* trigonal KTiIO6 (space group P312, #149): HSE theoretical bandgap energy 3.79 eV
* (100) orthorhombic SiTe2 surface (space group Ibam, #72): r2SCAN+rVV10 surface energy 0.16 J/m²
* Na14LiCuSi16O16N16 (space group P1): r²SCAN mass density 3.00 g/cm3, signed distance to the hull of all other phases (positive above) 30 meV atom⁻¹, energy of cohesion 5.27 eV/atom
* CsBiTe2 (space group P-3m1), (01-11) surface: r2SCAN+rVV10 surface energy 0.32 J/m²
* Ba3Fe2O7 (space group I4/mmm): r2SCAN+U (remark: the magnetic order is undecided) max. atomic moment 3.53 μ_B, magnetization 0.56 T, absolute DOS spin polarization at E_F 100 %, energy advantage of parallel spin alignment over the best alternative arrangement 1 meV per magnetic atom
* tetragonal LiSr2Co8Al6Si2 (space group P4/mmm, #123): r²SCAN G 53 GPa, elastic modulus 120 GPa
* Sn2TeS (space group P21/m), (011) surface: r2SCAN+rVV10 surface energy 0.40 J/m²
* La2BC (space group C2/m): r²SCAN (remark: the magnetic order is undecided) total magnetic moment per atom 0.04 μ_B/atom
* tetragonal Cs2MgH4 (space group I4/mmm, #139): r2SCAN+rVV10 E_f -0.36 eV/atom
* orthorhombic CuGeO3 (space group Pmma, #51): r²SCAN G 29 GPa, elastic modulus 72 GPa
* tetragonal Be2Si2C3 (space group P4_2/nmc, #137): r²SCAN total magnetic moment per atom 0.00 μ_B/atom
* monoclinic Ni2Pt (space group P2_1/m, #11): r²SCAN max. atomic moment 0.99 μ_B, magnetization 0.63 T, absolute DOS spin polarization at E_F 63 %, energy advantage of parallel spin alignment over the best alternative arrangement 14 meV per magnetic atom
* orthorhombic Nb6I13F (space group Cmc2_1, #36): HSE theoretical minimum direct band gap 0.95 eV, theoretical band gap with SOC 0.91 eV
* rhombohedral perovskite LaAlO3, ion: O, by: vacancy, directions: 3: PBEsol (on a learned potential's structures, which DFT didn't relax again where its forces were small, with any size correction from that potential's own relaxations) activation barrier for oxygen vacancy migration in three dimensions 0.78 eV
* orthorhombic CsWS3 (space group Immm, #71): r2SCAN+rVV10 atomic volume 30.9 Å^3/atom
* trigonal Zn8I2O15 (space group P-31m, #162): HSE theoretical bandgap energy 1.97 eV
* (0001) rhombohedral NaSc2Ta2N5 surface (space group R-3m, #166): r2SCAN+rVV10 vacuum work function 2.76 eV
* tetragonal PbS2 (space group I4/mcm, #140): HSE theoretical bandgap energy 0.51 eV
* (511) orthorhombic LiRh4In5 surface (space group Cmmm, #65): r2SCAN+rVV10 vacuum work function 4.40 eV
* tetragonal ZrVZn4 (space group P4/mmm, #123): r²SCAN atomic volume 15.4 Å^3/atom
* (102) tetragonal Cd4ZnBe3S8 surface (space group P-4, #81): r2SCAN+rVV10 surface energy 0.66 J/m²
* Na2Mo3Se4 (space group P-1): r²SCAN G 26 GPa, elastic modulus 65 GPa
* cubic PbHgS2 (space group Fd-3m, #227): r2SCAN+rVV10 total magnetic moment per atom 0.00 μ_B/atom
* chalcopyrite CdSnAs2: r2SCAN+rVV10 mass density 5.65 g/cm3, signed distance to the hull of all other phases (positive above) -52 meV atom⁻¹, energy of cohesion 2.91 eV/atom [expt.: density 5.66 g/cm³ (298 K, pycnometry)]
* triclinic Mo24Se31 (space group P-1, #2): r²SCAN mass density 6.53 g/cm3, signed distance to the hull of all other phases (positive above) 39 meV atom⁻¹, energy of cohesion 4.47 eV/atom, density of states at the Fermi level 0.53 per eV per atom
* tetragonal ZnBeSe2 (space group P-4m2, #115): r2SCAN+rVV10 mass density 4.91 g/cm3, signed distance to the hull of all other phases (positive above) 26 meV atom⁻¹, energy of cohesion 3.60 eV/atom
* orthorhombic DyNi4Si (space group Cmmm, #65): r²SCAN atomic volume 13.2 Å^3/atom
* tetragonal Ba5Nb6O18 (space group P4/mmm, #123): r²SCAN atomic volume 13.9 Å^3/atom
* orthorhombic K3RhHfSb3F24 (space group Pmm2, #25): r²SCAN mass density 4.02 g/cm3, signed distance to the hull of all other phases (positive above) 79 meV atom⁻¹, energy of cohesion 4.11 eV/atom
* X2-Sc2SiO5: r²SCAN E_f -3.56 eV/atom
* trigonal LiTi6Nb12C15S6 (space group P-31m, #162): r²SCAN B_0 116 GPa
* rhombohedral SrCa3GeSi (space group R-3m, #166): HSE total magnetic moment per atom 0.00 μ_B/atom